Relaxed structures from a DFT study of the CsCl-type RuAl(110) / 7 atomic planes of N-terminated rock-salt TaN(111) / CsCl-type RuAl(110) junction

They can include metastable forms and reference structures, such as a clean host or a free molecule. Learned potentials proposed many of the starting structures, and made any amorphous part.

The stack (Al80N48Ru80Ta36), relaxed in r2SCAN under constraints:
244
Lattice="6.05 0 0 0 16.6345 0 0 0 41" pbc="T T F"
Ru 1.512 0.416 4.982
Ru 4.537 0.416 4.982
Al 0 2.495 4.982
Al 3.025 2.495 4.982
Ru 1.512 4.574 4.982
Ru 4.537 4.574 4.982
Al 0 6.654 4.982
Al 3.025 6.654 4.982
Ru 1.512 8.733 4.982
Ru 4.537 8.733 4.982
Al 0 10.812 4.982
Al 3.025 10.812 4.982
Ru 1.512 12.892 4.982
Ru 4.537 12.892 4.982
Al 0 14.971 4.982
Al 3.025 14.971 4.982
Al 0 0.416 7.089
Al 3.025 0.416 7.089
Ru 1.512 2.495 7.089
Ru 4.537 2.495 7.089
Al 0 4.574 7.089
Al 3.025 4.574 7.089
Ru 1.512 6.654 7.089
Ru 4.537 6.654 7.089
Al 0 8.733 7.089
Al 3.025 8.733 7.089
Ru 1.512 10.812 7.089
Ru 4.537 10.812 7.089
Al 0 12.892 7.089
Al 3.025 12.892 7.089
Ru 1.512 14.971 7.089
Ru 4.537 14.971 7.089
Ru 1.489 0.418 9.195
Ru 4.513 0.417 9.193
Al 3.023 2.495 9.177
Al 6.043 2.495 9.18
Ru 1.53 4.573 9.188
Ru 4.554 4.576 9.192
Al 0.026 6.654 9.163
Al 3.049 6.655 9.179
Ru 1.536 8.735 9.192
Ru 4.56 8.735 9.195
Al 0.007 10.811 9.181
Al 3.027 10.811 9.18
Ru 1.496 12.892 9.192
Ru 4.521 12.889 9.188
Al 2.999 14.971 9.177
Al 6.024 14.971 9.16
Al 2.97 0.403 11.316
Al 5.977 0.411 11.319
Ru 1.504 2.498 11.283
Ru 4.522 2.487 11.286
Al 0.053 4.571 11.307
Al 3.066 4.581 11.305
Ru 1.56 6.652 11.279
Ru 4.622 6.661 11.28
Al 0.074 8.73 11.32
Al 3.076 8.723 11.321
Ru 1.527 10.803 11.291
Ru 4.546 10.813 11.286
Al 2.984 12.894 11.306
Al 5.998 12.884 11.311
Ru 1.427 14.972 11.276
Ru 4.492 14.962 11.272
Al 2.987 2.459 13.29
Al 6.009 2.475 13.28
Al 3.164 6.68 13.259
Al 0.041 10.797 13.288
Al 3.06 10.781 13.293
Al 2.889 14.995 13.25
Al 0.128 6.639 13.383
Al 5.923 14.956 13.38
Ru 4.657 4.546 13.505
Ru 1.394 12.868 13.514
Ru 1.344 0.429 13.555
Ru 4.389 0.369 13.584
Ru 1.682 4.624 13.602
Ru 1.665 8.688 13.613
Ru 4.713 8.75 13.564
Ru 4.367 12.938 13.606
Ta 0.724 3.755 15.752
Ta 3.783 3.794 15.751
Ta 3.65 9.099 15.838
Ta 2.259 12.111 15.764
Ta 5.32 12.087 15.765
Ta 2.384 0.785 15.861
Ta 5.466 0.769 15.891
Ta 2.119 6.347 15.918
Ta 0.58 9.09 15.915
Ta 3.907 14.663 15.916
N 2.254 2.645 16.389
N 5.259 2.63 16.44
N 0.78 10.948 16.443
N 3.792 10.949 16.395
N 0.606 5.446 16.712
N 3.688 5.496 16.673
N 2.112 8.151 16.724
N 2.338 13.819 16.68
N 5.421 13.779 16.712
N 0.923 16.453 16.725
N 3.931 16.473 16.7
N 5.108 8.114 16.751
Ta 5.216 6.467 17.958
Ta 0.83 14.756 18.04
N 0.578 7.18 19.142
N 5.429 15.58 19.13
N 3.823 7.182 19.242
N 3.778 1.797 19.298
N 5.245 4.696 19.281
N 2.154 10.099 19.312
N 0.795 13.14 19.3
N 2.204 15.548 19.273
N 0.754 1.779 19.369
N 5.34 10.07 19.41
N 3.682 12.896 19.444
N 2.371 4.637 19.51
Ta 2.299 8.31 20.048
Ta 3.786 0.012 20.052
Ta 5.3 2.836 20.099
Ta 3.747 11.025 20.171
Ta 0.793 0.086 20.362
Ta 0.824 5.363 20.386
Ta 5.204 8.338 20.376
Ta 5.235 13.615 20.399
Ta 2.282 2.677 20.59
Ta 3.729 5.391 20.713
Ta 0.728 10.866 20.662
Ta 2.242 13.69 20.709
N 2.346 0.805 21.317
N 3.658 9.065 21.251
N 0.688 3.632 21.351
N 3.874 3.603 21.449
N 5.274 11.922 21.392
N 5.233 0.562 21.461
N 2.205 6.52 21.52
N 0.783 9.005 21.48
N 2.251 11.905 21.463
N 3.824 14.788 21.488
N 5.451 6.522 21.619
N 0.599 14.756 21.631
Ta 5.198 15.58 22.721
Ta 0.813 7.234 22.803
N 0.921 5.588 24.01
N 3.916 5.55 24.038
N 5.422 8.256 24.049
N 5.105 13.883 24.036
N 0.607 16.557 24.049
N 2.34 8.206 24.088
N 2.097 13.863 24.061
N 3.69 16.517 24.082
N 5.248 2.754 24.318
N 0.77 11.072 24.321
N 2.237 2.753 24.366
N 3.774 11.057 24.373
Ta 5.448 4.612 24.846
Ta 3.909 7.354 24.843
Ta 2.121 15.673 24.845
Ta 2.378 4.602 24.923
Ta 0.562 12.933 24.87
Ta 3.645 12.917 24.901
Ta 0.708 1.615 24.997
Ta 3.769 1.591 24.997
Ta 2.246 9.907 25.011
Ta 5.305 9.946 25.009
Ru 4.363 5.013 27.148
Ru 1.661 0.763 27.155
Ru 4.634 0.834 27.247
Ru 1.315 4.952 27.197
Ru 4.346 9.077 27.159
Ru 1.64 13.333 27.177
Ru 4.684 13.272 27.206
Ru 1.371 9.155 27.256
Al 5.901 7.063 27.379
Al 0.106 15.38 27.381
Al 2.969 2.921 27.468
Al 5.987 2.904 27.473
Al 2.864 7.022 27.502
Al 0.019 11.227 27.481
Al 3.041 11.242 27.471
Al 3.139 15.341 27.511
Al 2.952 4.979 29.44
Al 5.955 4.972 29.442
Al 0.051 13.291 29.442
Al 3.059 13.299 29.445
Al 0.03 0.818 29.45
Al 3.045 0.807 29.455
Ru 1.482 2.889 29.475
Ru 4.502 2.899 29.47
Ru 1.406 7.041 29.481
Ru 4.468 7.05 29.482
Al 2.963 9.121 29.456
Al 5.976 9.131 29.454
Ru 1.507 11.215 29.475
Ru 4.525 11.204 29.478
Ru 1.537 15.374 29.489
Ru 4.601 15.364 29.485
Ru 1.508 0.813 31.573
Ru 4.533 0.81 31.569
Al 3.002 2.89 31.581
Al 6.022 2.89 31.58
Ru 1.469 4.967 31.566
Ru 4.492 4.966 31.569
Al 2.979 7.047 31.582
Al 6.002 7.047 31.599
Ru 1.475 9.125 31.569
Ru 4.499 9.129 31.573
Al 3.006 11.206 31.584
Al 6.036 11.206 31.582
Ru 1.515 13.284 31.568
Ru 4.539 13.283 31.567
Al 0.004 15.365 31.601
Al 3.029 15.365 31.584
Al 3.004 0.81 33.672
Al 6.029 0.81 33.672
Ru 1.492 2.889 33.672
Ru 4.516 2.889 33.672
Al 3.004 4.968 33.672
Al 6.029 4.968 33.672
Ru 1.492 7.048 33.672
Ru 4.516 7.048 33.672
Al 3.004 9.127 33.672
Al 6.029 9.127 33.672
Ru 1.492 11.206 33.672
Ru 4.516 11.206 33.672
Al 3.004 13.286 33.672
Al 6.029 13.286 33.672
Ru 1.492 15.365 33.672
Ru 4.516 15.365 33.672
Ru 1.492 0.81 35.778
Ru 4.516 0.81 35.778
Al 3.004 2.889 35.778
Al 6.029 2.889 35.778
Ru 1.492 4.968 35.778
Ru 4.516 4.968 35.778
Al 3.004 7.048 35.778
Al 6.029 7.048 35.778
Ru 1.492 9.127 35.778
Ru 4.516 9.127 35.778
Al 3.004 11.206 35.778
Al 6.029 11.206 35.778
Ru 1.492 13.286 35.778
Ru 4.516 13.286 35.778
Al 3.004 15.365 35.778
Al 6.029 15.365 35.778

The stack (Al80N48Ru80Ta36), relaxed in r2SCAN under constraints:
244
Lattice="6.05 0 0 0 16.6345 0 0 0 41" pbc="T T F"
Al 1.512 0 5.462
Al 4.537 0 5.462
Ru 0 2.079 5.462
Ru 3.025 2.079 5.462
Al 1.512 4.159 5.462
Al 4.537 4.159 5.462
Ru 0 6.238 5.462
Ru 3.025 6.238 5.462
Al 1.512 8.317 5.462
Al 4.537 8.317 5.462
Ru 0 10.397 5.462
Ru 3.025 10.397 5.462
Al 1.512 12.476 5.462
Al 4.537 12.476 5.462
Ru 0 14.555 5.462
Ru 3.025 14.555 5.462
Ru 0 0 7.569
Ru 3.025 0 7.569
Al 1.512 2.079 7.569
Al 4.537 2.079 7.569
Ru 0 4.159 7.569
Ru 3.025 4.159 7.569
Al 1.512 6.238 7.569
Al 4.537 6.238 7.569
Ru 0 8.317 7.569
Ru 3.025 8.317 7.569
Al 1.512 10.397 7.569
Al 4.537 10.397 7.569
Ru 0 12.476 7.569
Ru 3.025 12.476 7.569
Al 1.512 14.555 7.569
Al 4.537 14.555 7.569
Al 1.524 0.002 9.633
Al 4.553 0.003 9.634
Al 4.521 8.302 9.65
Ru 0.014 10.397 9.592
Ru 3.007 2.09 9.664
Ru 6.031 2.091 9.665
Al 1.478 4.16 9.712
Al 4.514 4.159 9.713
Ru 3.004 6.217 9.679
Ru 6.022 6.224 9.682
Al 1.501 8.297 9.674
Ru 3.035 10.401 9.677
Al 1.539 12.487 9.686
Al 4.565 12.487 9.687
Ru 0.024 14.547 9.656
Ru 3.054 14.549 9.658
Al 1.381 10.384 11.632
Al 4.714 10.438 11.625
Al 1.456 2.091 11.741
Al 4.479 2.091 11.744
Ru 0.037 16.622 11.72
Ru 3.061 16.614 11.716
Al 1.45 6.222 11.802
Al 4.484 6.217 11.849
Ru 3.019 8.284 11.765
Ru 5.981 8.284 11.78
Ru 3.089 12.516 11.843
Al 1.579 14.561 11.786
Al 4.617 14.553 11.783
Ru 2.953 4.153 11.885
Ru 5.974 4.159 11.913
Ru 0.081 12.524 11.851
Ru 3.036 10.371 13.432
Al 1.393 8.307 13.719
Al 1.603 16.585 13.709
Al 4.623 16.593 13.698
Ru 2.864 2.002 13.949
Ru 5.896 2.012 13.945
Al 1.407 4.139 13.918
Al 4.385 4.15 13.937
Al 4.708 12.466 13.931
Ru 2.86 6.322 13.977
Al 4.461 8.381 13.973
Ru 0.052 10.406 13.982
Al 1.688 12.511 13.957
Ru 0.243 14.602 14.03
Ru 3.289 14.586 14.03
Ru 5.903 6.319 14.072
N 2.459 0.742 15.653
N 5.496 0.774 15.681
Ta 2.499 10.252 15.683
N 1.004 4.122 15.813
N 4.056 4.091 15.849
N 0.794 9.215 15.78
N 5.365 11.873 15.842
N 2.335 12.208 15.88
N 2.587 6.472 16.044
N 4.056 9.046 16.018
N 0.766 14.498 16.012
N 3.845 14.515 16.003
N 5.475 6.499 16.06
Ta 0.996 2.097 16.233
Ta 4.003 2.101 16.242
Ta 2.322 15.637 16.593
Ta 1.006 7.459 16.704
Ta 5.365 15.693 16.658
Ta 2.518 4.658 17.089
Ta 5.566 4.665 17.085
Ta 5.417 10.168 17.123
Ta 3.889 12.738 17.122
Ta 3.982 7.454 17.167
Ta 0.798 12.723 17.176
N 2.501 2.555 17.784
N 5.552 2.626 17.884
N 0.886 16.413 18.119
N 3.884 16.382 18.129
N 1.045 10.874 18.173
N 0.99 5.652 18.344
N 5.593 8.188 18.349
N 3.842 10.961 18.303
N 2.37 13.801 18.307
N 5.363 13.844 18.295
N 4.029 5.546 18.398
N 2.398 8.181 18.421
Ta 2.479 1.022 19.233
Ta 5.406 1.022 19.232
Ta 1.089 3.546 19.279
Ta 3.952 3.479 19.321
Ta 0.92 9.319 19.524
Ta 3.979 9.292 19.53
Ta 2.351 11.848 19.514
Ta 5.515 11.89 19.508
Ta 0.871 14.686 19.557
Ta 3.903 14.701 19.588
Ta 2.464 6.383 19.721
Ta 5.527 6.4 19.748
N 1.011 1.724 20.599
N 5.519 4.382 20.56
N 2.393 15.862 20.615
N 5.466 15.886 20.579
N 3.845 1.7 20.723
N 2.499 4.293 20.746
N 3.913 12.728 20.725
N 3.978 7.518 20.83
N 0.898 12.743 20.806
N 0.977 7.526 20.852
N 2.41 10.159 20.936
N 5.441 10.165 20.966
Ta 5.51 2.617 21.761
Ta 2.393 13.878 21.828
Ta 5.402 13.899 21.826
Ta 0.976 5.397 21.86
Ta 3.998 5.431 21.864
Ta 3.966 16.396 22.029
Ta 0.916 16.376 22.069
Ta 2.466 7.961 22.295
Ta 5.487 7.972 22.265
Ta 2.533 2.609 22.379
Ta 0.834 10.97 22.511
Ta 3.874 10.958 22.473
N 0.906 3.559 22.896
N 4.127 3.632 22.91
N 5.443 0.856 23.018
N 2.361 12.174 22.962
N 5.368 12.195 22.955
N 2.406 0.712 23.132
N 2.465 6.144 23.209
N 5.502 6.166 23.206
N 4.001 9.029 23.24
N 0.892 14.642 23.154
N 3.903 14.643 23.15
N 0.978 9.022 23.252
Ru 4.714 7.628 24.84
Ru 1.622 15.983 24.787
Ru 4.644 15.985 24.766
Ru 1.461 3.434 24.85
Ru 4.486 3.415 24.893
Ru 1.69 7.628 24.857
Ru 1.945 11.742 24.884
Ru 4.969 11.734 24.873
Al 0.296 13.838 24.924
Al 3.328 13.843 24.921
Al 0.063 1.371 24.958
Al 3.06 1.373 25.033
Al 0.048 5.501 24.974
Al 3.088 5.503 24.991
Al 0.294 9.697 25.063
Al 3.318 9.697 25.059
Ru 1.633 1.367 27.02
Ru 4.677 1.358 26.997
Al 0.102 3.438 27.042
Al 3.128 3.441 27.045
Ru 1.639 5.525 26.983
Ru 4.665 5.525 26.985
Al 0.161 7.593 27.013
Al 3.19 7.594 27.014
Ru 1.739 9.674 27.041
Ru 4.763 9.67 27.039
Ru 1.735 13.858 26.953
Ru 4.759 13.862 26.954
Al 0.176 15.927 26.961
Al 3.197 15.929 26.962
Al 0.262 11.764 27.066
Al 3.298 11.764 27.067
Al 0.152 1.372 29.126
Al 3.186 1.373 29.117
Ru 1.656 3.45 29.132
Ru 4.682 3.452 29.131
Al 0.153 5.526 29.113
Al 3.18 5.525 29.111
Ru 1.684 7.602 29.126
Ru 4.709 7.601 29.126
Al 0.196 9.693 29.139
Al 3.225 9.694 29.14
Ru 1.725 11.78 29.133
Ru 4.751 11.781 29.134
Al 0.199 13.857 29.096
Al 3.222 13.856 29.095
Ru 1.692 15.93 29.107
Ru 4.715 15.928 29.106
Ru 1.69 1.374 31.215
Ru 4.714 1.374 31.215
Al 0.177 3.453 31.215
Al 3.202 3.453 31.215
Ru 1.69 5.533 31.215
Ru 4.714 5.533 31.215
Al 0.177 7.612 31.215
Al 3.202 7.612 31.215
Ru 1.69 9.691 31.215
Ru 4.714 9.691 31.215
Al 0.177 11.77 31.215
Al 3.202 11.77 31.215
Ru 1.69 13.85 31.215
Ru 4.714 13.85 31.215
Al 0.177 15.929 31.215
Al 3.202 15.929 31.215
Al 0.177 1.374 33.322
Al 3.202 1.374 33.322
Ru 1.69 3.453 33.322
Ru 4.714 3.453 33.322
Al 0.177 5.533 33.322
Al 3.202 5.533 33.322
Ru 1.69 7.612 33.322
Ru 4.714 7.612 33.322
Al 0.177 9.691 33.322
Al 3.202 9.691 33.322
Ru 1.69 11.77 33.322
Ru 4.714 11.77 33.322
Al 0.177 13.85 33.322
Al 3.202 13.85 33.322
Ru 1.69 15.929 33.322
Ru 4.714 15.929 33.322

The stack (Al80N48Ru80Ta36), relaxed in r2SCAN under constraints:
244
Lattice="6.05 0 0 0 16.6345 0 0 0 41" pbc="T T F"
Al 1.512 0 6.5
Al 4.537 0 6.5
Ru 0 2.079 6.5
Ru 3.025 2.079 6.5
Al 1.512 4.159 6.5
Al 4.537 4.159 6.5
Ru 0 6.238 6.5
Ru 3.025 6.238 6.5
Al 1.512 8.317 6.5
Al 4.537 8.317 6.5
Ru 0 10.397 6.5
Ru 3.025 10.397 6.5
Al 1.512 12.476 6.5
Al 4.537 12.476 6.5
Ru 0 14.555 6.5
Ru 3.025 14.555 6.5
Ru 0 0 8.607
Ru 3.025 0 8.607
Al 1.512 2.079 8.607
Al 4.537 2.079 8.607
Ru 0 4.159 8.607
Ru 3.025 4.159 8.607
Al 1.512 6.238 8.607
Al 4.537 6.238 8.607
Ru 0 8.317 8.607
Ru 3.025 8.317 8.607
Al 1.512 10.397 8.607
Al 4.537 10.397 8.607
Ru 0 12.476 8.607
Ru 3.025 12.476 8.607
Al 1.512 14.555 8.607
Al 4.537 14.555 8.607
Ru 2.989 2.07 10.689
Ru 6.013 2.068 10.688
Al 1.49 4.156 10.682
Al 4.519 4.157 10.683
Ru 0.006 6.249 10.697
Ru 3.03 6.248 10.696
Al 1.534 8.325 10.711
Al 4.561 8.324 10.709
Ru 0.033 10.398 10.69
Ru 3.058 10.4 10.69
Al 1.529 12.477 10.704
Al 4.562 12.477 10.696
Ru 0 14.556 10.716
Ru 3.023 14.554 10.715
Al 1.492 16.629 10.727
Al 4.516 16.628 10.727
Al 1.416 2.085 12.756
Al 4.452 2.085 12.756
Ru 2.975 4.176 12.781
Ru 6.002 4.179 12.784
Al 1.524 6.255 12.809
Al 4.553 6.256 12.809
Ru 0.05 8.325 12.836
Ru 3.076 8.325 12.838
Al 1.586 10.409 12.777
Al 4.613 10.412 12.779
Ru 0.038 12.492 12.824
Ru 3.082 12.483 12.802
Al 1.518 14.555 12.86
Al 4.539 14.557 12.861
Ru 2.979 16.626 12.87
Ru 6.005 16.622 12.869
Al 1.397 4.153 14.763
Al 4.421 4.153 14.76
Al 1.626 8.347 14.83
Al 4.667 8.348 14.848
Al 1.655 12.477 14.789
Al 1.386 0.008 14.901
Al 4.419 0.013 14.898
Ru 2.77 2.108 14.939
Ru 5.796 2.116 14.95
Ru 0.229 10.434 14.929
Al 4.652 12.478 14.863
Ru 0 6.222 14.981
Ru 3.023 6.222 14.965
Ru 3.254 10.415 14.971
Ru 3.093 14.501 15.035
Ru 0.071 14.498 15.057
N 0.716 4.822 16.583
N 3.74 4.829 16.57
N 2.253 7.702 16.612
N 5.265 7.681 16.615
N 2.312 13.135 16.69
N 0.814 15.841 16.672
N 3.825 15.842 16.668
N 5.324 12.992 16.803
N 2.357 1.675 16.862
N 5.398 1.655 16.868
N 0.589 10.215 16.91
N 3.811 10.29 16.925
Ta 0.843 2.891 17.349
Ta 3.884 2.88 17.312
Ta 2.183 11.237 17.44
Ta 2.252 5.887 17.531
Ta 5.281 5.876 17.562
Ta 0.752 14.087 17.79
Ta 3.802 14.108 17.752
Ta 0.72 8.416 17.957
Ta 3.741 8.451 17.96
Ta 2.324 16.606 17.995
Ta 5.364 16.586 17.997
Ta 5.257 11.232 18.059
N 2.306 3.692 18.886
N 5.325 3.688 18.857
N 3.819 1.107 19.019
N 0.74 6.332 18.997
N 3.741 6.321 18.974
N 0.804 1.122 19.097
N 2.218 9.557 19.073
N 0.872 12.147 19.097
N 3.708 12.123 19.226
N 2.324 14.62 19.206
N 5.302 14.597 19.241
N 5.249 9.467 19.26
Ta 2.254 7.467 20.102
Ta 5.24 7.451 20.074
Ta 0.815 15.782 20.233
Ta 2.365 2.002 20.31
Ta 5.257 1.961 20.316
Ta 3.797 4.527 20.3
Ta 0.739 4.551 20.293
Ta 3.846 15.797 20.264
Ta 3.628 10.301 20.542
Ta 0.766 10.369 20.5
Ta 2.235 12.827 20.587
Ta 5.364 12.828 20.589
N 2.314 5.671 21.401
N 0.688 8.298 21.426
N 2.347 0.049 21.514
N 5.403 0.004 21.527
N 0.878 2.889 21.526
N 5.181 5.661 21.474
N 3.728 8.195 21.477
N 3.672 2.971 21.65
N 0.835 14.103 21.694
N 3.832 14.07 21.702
N 5.215 11.223 21.935
N 2.216 11.296 22.035
Ta 3.919 1.124 22.647
Ta 0.828 1.11 22.7
Ta 5.35 3.678 22.7
Ta 0.734 6.395 22.673
Ta 2.201 9.193 22.731
Ta 5.2 9.186 22.735
Ta 3.712 6.389 23.11
Ta 2.395 14.844 23.229
Ta 5.403 14.789 23.165
Ta 0.714 11.747 23.579
Ta 3.721 11.752 23.588
N 0.662 4.799 23.809
N 2.136 7.379 23.779
N 5.289 7.351 23.766
N 0.873 15.968 23.819
N 3.951 15.983 23.812
N 2.382 1.639 23.943
N 5.401 1.973 23.98
N 3.925 4.636 24.041
N 3.713 9.729 24.009
N 0.662 9.757 23.974
Ta 2.221 3.594 24.139
N 5.271 13.072 24.139
N 2.258 13.106 24.168
Ru 4.664 3.445 25.841
Ru 1.854 7.527 25.842
Ru 4.863 7.531 25.755
Ru 1.427 15.898 25.792
Ru 4.474 15.881 25.793
Al 3.027 1.336 25.865
Al 0.007 1.383 25.891
Al 0.254 5.468 25.859
Al 0.33 9.7 25.886
Al 3.309 9.709 25.904
Ru 1.853 11.847 25.872
Ru 4.87 11.838 25.876
Al 3.321 5.542 26.105
Al 0.094 13.89 26.126
Al 3.114 13.898 26.114
Ru 1.68 3.477 26.39
Ru 1.763 9.697 27.938
Ru 4.791 9.691 27.91
Ru 1.628 1.334 27.98
Ru 4.635 1.326 27.971
Ru 4.784 5.567 28.046
Al 0.232 7.633 27.977
Al 3.263 7.628 28.02
Al 0.099 15.932 28.04
Al 3.138 15.923 28.037
Ru 1.697 5.565 28.06
Al 0.237 11.758 28.078
Al 3.26 11.758 28.081
Ru 1.655 13.87 28.107
Ru 4.679 13.862 28.103
Al 0.003 3.412 28.198
Al 3.334 3.467 28.191
Al 0.151 1.362 30.136
Al 3.177 1.363 30.138
Ru 1.68 3.448 30.146
Al 3.214 5.552 30.15
Ru 1.712 7.633 30.145
Ru 4.743 7.625 30.141
Al 0.202 9.69 30.11
Al 3.237 9.689 30.11
Ru 4.701 3.452 30.232
Al 0.195 5.547 30.174
Ru 1.709 11.759 30.158
Ru 4.734 11.759 30.158
Al 0.163 13.846 30.189
Al 3.192 13.848 30.19
Ru 1.662 15.935 30.165
Ru 4.691 15.937 30.167
Ru 1.691 1.374 32.254
Ru 4.715 1.374 32.254
Al 0.178 3.453 32.254
Al 3.203 3.453 32.254
Ru 1.691 5.533 32.254
Ru 4.715 5.533 32.254
Al 0.178 7.612 32.254
Al 3.203 7.612 32.254
Ru 1.691 9.691 32.254
Ru 4.715 9.691 32.254
Al 0.178 11.77 32.254
Al 3.203 11.77 32.254
Ru 1.691 13.85 32.254
Ru 4.715 13.85 32.254
Al 0.178 15.929 32.254
Al 3.203 15.929 32.254
Al 0.178 1.374 34.361
Al 3.203 1.374 34.361
Ru 1.691 3.453 34.361
Ru 4.715 3.453 34.361
Al 0.178 5.533 34.361
Al 3.203 5.533 34.361
Ru 1.691 7.612 34.361
Ru 4.715 7.612 34.361
Al 0.178 9.691 34.361
Al 3.203 9.691 34.361
Ru 1.691 11.77 34.361
Ru 4.715 11.77 34.361
Al 0.178 13.85 34.361
Al 3.203 13.85 34.361
Ru 1.691 15.929 34.361
Ru 4.715 15.929 34.361
